CsYO2 (space group R-3m) | DFT (r2SCAN) | density: 5.677 g/cm³ | mean distance to the nearest neighbour: 2.517 Å | lattice constant a: 3.537 Å | lattice constant c: 20.56 Å | mean distance from the Y site to its 6 nearest neighbours: 2.330 Å
In2GaN3 (space group P-3m1), at 5 GPa | DD-r2SCANH | computed smallest direct gap: 1.948 eV